First-principles data

crystal, symmetry, system, functional, remark, surface energy per unit area [J/m2], expt.
L12 Ag₃In (111) surface, -, 9.6 Å film, PBE, doubtful: it includes the strain energy of another functional's geometry, 0.5, -
L12 TaIr₃ (111) surface, Pm3̄m, 4.5 Å film, optB88-vdW, doubtful: it includes the strain energy of another functional's geometry, 3.0, -
quartz (silicon dioxide), P3₁21, "(0001) surface, 9.1 Å film", PBE+D3(BJ), doubtful: it includes the strain energy of another functional's geometry, 2.4, "SiO2 (quartz, P3121): mean surface energy 0.78 J/m² (powder)"
Ni₂CuSn (100) surface, Ama2, 4.2 Å film, MACE-MPA-0 (machine-learned potential), -, 1.1, -
cubic lanthanum(III) hydride (110) surface, -, 11.8 Å film, LDA, doubtful: it includes the strain energy of another functional's geometry, 1.0, -
Ga₂AsBi (112̄0) surface, R3m, 8.4 Å film, MACE-MPA-0 (machine-learned potential), -, 0.3, -
CoNi₂Si₆ (100) surface, Immm, 3.8 Å film, r2SCAN, -, 1.6, -
Fe, Fm-3m, "(001) surface, 3.4 Å film", PBE, doubtful: it includes the strain energy of another functional's geometry, 3.6, Fe (phase not stated): mean surface energy 2 J/m² (at elevated temperature)
GaAl₂P₃ (112̄0) surface, P3m1, 7.7 Å film, PBEsol, -, 0.9, -
In₂AlSb₃ (100) surface, I4̄m2, 9.1 Å film, r2SCAN, -, 0.5, -
hexagonal indium(III) nitride (101̄0) surface, -, 12.2 Å film, r2SCAN+D3(BJ), doubtful: it includes the strain energy of another functional's geometry, 1.6, -
cubic aluminium nitride (110) surface, F4̄3m, 12.4 Å film, SevenNet-l3i5+D3(BJ) (machine-learned potential), -, 2.7, -
hafnium zirconate (001) surface, P2₁, 5.2 Å film, WC, doubtful: it includes the strain energy of another functional's geometry, 2.3, -
In₄GaP₅ (112̄0) surface, R3m, 4.1 Å film, PBEsol, -, 0.6, -
h-TiAl₂ (010) surface, -, 6.0 Å film, PBE, doubtful: it includes the strain energy of another functional's geometry, 1.6, -
In₂AlP₂As (010) surface, Cm, 4.1 Å film, SCAN, doubtful: it includes the strain energy of another functional's geometry, 0.6, -
Fe₂Ni₃ (100) surface, C2/m, 7.1 Å film, r2SCAN, doubtful: it includes the strain energy of another functional's geometry, 2.5, -
rutile iridium dioxide (100) surface, -, 13.5 Å film, PBE, doubtful: it includes the strain energy of another functional's geometry, 1.9, -
caesium triiodide (001) surface, Pnma, 15.7 Å film, PBEsol, doubtful: it includes the strain energy of another functional's geometry, 0.1, -
ZrVMnOs (110) surface, F4̄3m, 4.4 Å film, PBE, doubtful, 2.1, -
HfTi₂Si₃C₆ (010) surface, Cm, 9.7 Å film, PBE, -, 1.8, -
hexagonal lanthanum(III) chloride (0001) surface, -, 4.4 Å film, r2SCAN, -, 0.2, -
Mg₃Zn₂O₅ (100) surface, C2/m, 12.9 Å film, PBE, doubtful: it includes the strain energy of another functional's geometry, 2.6, -
tetragonal SiS2, I-42d, "(110) surface, 5.7 Å film", SevenNet-0 (machine-learned potential), -, 0.5, -
AuCuSn₂ (112̄0) surface, P3̄m1, 8.5 Å film, PBEsol, -, 0.9, -
NbMo₅ (100) surface, P2/m, 5.5 Å film, r2SCAN, -, 3.3, -
PtGa₄ (110) surface, Ccce, 7.6 Å film, r2SCAN, doubtful: it includes the strain energy of another functional's geometry, 0.8, -
niobium(II) oxide (110) surface, Pm3̄m, 16.8 Å film, r2SCAN, -, 2.4, -
LaBC (100) surface, I4mm, 8.0 Å film, LDA+SOC, -, 0.6, -
ZrTa (010) surface, Cmmm, 14.3 Å film, PBEsol, -, 1.8, -
InGa4P5, Imm2, "(100) surface, 4.0 Å film", PBE, -, 0.5, -
hexagonal rhenium diboride (101̄0) surface, -, 7.6 Å film, PBE, -, 3.2, -